SnPtS₃Te [P3m1] was studied in DFT-HSE06 (remark: doubtful: it includes the strain energy of another functional's geometry), where its formation energy per atom equals -0.24 eV atom⁻¹.
Within SevenNet-0 (machine-learned potential), LaPtNi3Pd [Imma] is found to have a formation energy per atom of -0.46 eV atom⁻¹.
RuNiAu₅Al [Pmm2] was studied in LAK (remark: doubtful: it includes the strain energy of another functional's geometry), where its formation energy per atom equals 0.18 eV atom⁻¹.
Fe₆Pt₃PdNi₂ [P4/mmm] was studied in DFT-r2SCAN, where its formation energy per atom equals -0.20 eV atom⁻¹.
HfMn₂Cu₃ [P4/mmm] was studied in DFT-HSE06 (remark: doubtful), where its formation energy per atom equals -0.02 eV atom⁻¹.
SrS₃ [P4̄2₁m] was studied in DFT-r2SCAN, where its formation energy per atom equals -1.21 eV atom⁻¹.
Within DFT-r2SCAN, InSeCl [Pmmn] (remark: doubtful: it includes the strain energy of another functional's geometry) is found to have a formation energy per atom of -0.96 eV atom⁻¹.
Within DFT (LDA), K₂LiAgPbO₄ [Cm] (remark: doubtful: it includes the strain energy of another functional's geometry) is found to have a formation energy per atom of -1.40 eV atom⁻¹.